First-principles data

PBEsol gives SrAgAs (space group P6$_{3}$/mmc) (remark: without LO-TO splitting) a maximum zone-center phonon frequency (no LO-TO splitting) of 183 cm^-1.